Simulation summary

r2SCAN meta-GGA run on Cs2Cu2Cl2IBr (space group Amm2), +4.5% uniaxial strain along [001] finished: calculated energy band gap = 2.09 eV
HISS run on TaNbAsP3 (space group P1) finished: formation energy referenced to the Cm phases of TaNbAs4 and TaNbP4 = 7.586 meV per atom
HISS run on Y2Sc2Se3S (space group Pm), under biaxial strain of -1% in the (001) plane finished: calculated energy band gap = 0.00 eV
r2SCAN meta-GGA run on Hf2TiAu9 (space group P-3m1) finished: formation energy = -0.19 eV atom⁻¹
HSE06 hybrid DFT run on orthorhombic AgAlO2, under biaxial strain of -2.4% in the (001) plane finished: calculated direct gap E_g,dir = 2.625 eV
HSE06 hybrid DFT run on PInO3 (space group Cmc21) finished: calculated energy band gap = 4.05 eV
r2SCAN meta-GGA run on Zn2SeTe (space group P3m1) finished: directionally averaged lattice thermal conductivity κ_L at room temperature = 11.02 W m-1 K-1, κ_ph(300 K) perpendicular to the c axis = 11.02 W m-1 K-1, c-axis lattice thermal conductivity at room temperature = 11.02 W m-1 K-1, isotropic average of the lattice thermal conductivity tensor at room temperature in the absence of isotopic disorder = 11.57 W m-1 K-1
PET-OMAD-S (machine-learned potential) run on Cs2RbTlCl4 (space group I4/mmm) finished: cell volume per atom = 37.3 A^3/atom
HSE06 hybrid DFT run on Ga4BAs5 (space group I-4m2), under uniaxial strain of -1% in the [100] direction finished: lowest ω_opt(Γ) (< 0 if imaginary) = 64.62 cm^-1
MN15 run on InAl3P3As (space group Pmm2), under 1.5 GPa finished: calculated energy band gap = 3.17 eV
r2SCAN meta-GGA run on TiTa (space group P4/mmm) finished: calculated energy band gap = 0.00 eV
r2SCAN+rVV10 run on Pb2PtS6 (space group C2/m) finished: lowest ω_opt(Γ) (< 0 if imaginary) = 41.80 cm^-1
DD-r2SCANH run on Na4AlInI6 (space group C2/m) finished: calculated energy band gap = 3.33 eV
DFT-LDA run on AuNi3 (space group Pm-3m), on the lattice of AuCu3 finished: net magnetization = 0.37 μB per atom [experiment: unstrained Ni0.75Au0.25 (alloy, Fm-3m): saturation moment per atom = 0.32 μB (quenched solid solution, from saturation magnetisation extrapolated to 0 K)]
DFT (PBEsol) run on Mg2SnSe4 (space group I-42m) finished: lowest ω_opt(Γ) (< 0 if imaginary) = 64.31 cm^-1, ε_∞ (isotropic average) = 5.979, directionally averaged long-wavelength refractive index = 2.445, optical birefringence (extraordinary minus ordinary) = 0.060
DFT (PBEsol) run on CaNi3ZnAl (space group P2/m), under uniaxial strain of -1.5% in the [100] direction finished: cell volume per atom = 14.4 A^3/atom
LC-ωPBE run on BiNbO4 (space group C2/c), under biaxial strain of +2% in the (001) plane finished: calculated energy band gap = 8.95 eV [experiment: unstrained BiNbO4 (phase not stated): band gap = 2.6 eV]
DFT (PBEsol) run on Ga4PAsSb2 (space group Pmm2) finished: cell volume per atom = 24.8 A^3/atom
SOGGA run on CuAlGaO4 (space group Imma) finished: formation energy = -1.88 eV atom⁻¹
r2SCAN meta-GGA run on Zn6S2Te3Se (space group Cm) finished: lowest ω_opt(Γ) (< 0 if imaginary) = 41.71 cm^-1
DFT (PBEsol) run on Ti3Mo2Co (space group P4/mmm) finished: DOS within ~0.2 eV of E_F = 1.105 states/eV per atom, spin polarization near the Fermi level = -0.86 %, highest spin magnetic moment among all atomic sites = 0.419 μB
r2SCAN meta-GGA run on NbTaV (space group Imma) finished: lattice constant a = 5.108 Å, cell length b = 5.425 Å, length of lattice vector c = 7.342 Å, ρ_calc = 10.61 g cm⁻³, mean nearest-neighbor separation = 2.732 Å
DFT (PBEsol) run on HfZrRh2P2 (space group R3m) finished: elastic constant C13 = 126.7 GPa, elastic constant C33 = 278.8 GPa, elastic constant C44 = 54.91 GPa, Poisson's ratio (Hill) = 0.345, polycrystalline longitudinal sound velocity = 5.477 km s⁻¹, shear sound speed (polycrystalline) = 2.664 km s⁻¹
rMS-RPBEl run on Rh3Ag2Sb (space group P-3m1), under biaxial strain of +1.2% in the (0001) plane finished: DOS within ~0.2 eV of E_F = 0.918 states/eV per atom
DFT (PBEsol) run on CaPb2SnTe4 (space group P4/mmm) finished: elastic-constant Debye temperature T_D = 200.8 K
TASK run on ScNbO4 (space group Pnc2) (remark: doubtful) finished: conduction-band effective mass = 3.29 mₑ
DFT (PBEsol) run on TiSi3O8 (space group C2/m) finished: elastic-constant Debye temperature T_D = 1033 K
r2SCAN meta-GGA run on NaInSe2 (space group P-3m1), -3% biaxial (0001) strain at constant perpendicular cell length (remark: without LO-TO splitting) finished: ω_max(Γ) = 228 cm^-1
SevenNet-0 (machine-learned potential) run on BaZrO3 (space group R-3c) finished: frequency of the highest optical mode at Γ in the computed cell = 777.7 cm^-1
WC run on La3Y2Ta2O12 (space group Cm) (remark: doubtful: it includes the strain energy of another functional's geometry) finished: formation energy referenced to the C2/m phases of La5Ta2O12 and Y5Ta2O12 = 26.25 meV per atom
GFN1-xTB (tight binding) run on Ga2Al3As5 (space group C2) finished: cell volume per atom = 22.6 A^3/atom
HSE06 hybrid DFT run on BaNi2Sn2O7 (space group I4/mmm) (remark: not the ground state) finished: calculated energy band gap = 2.49 eV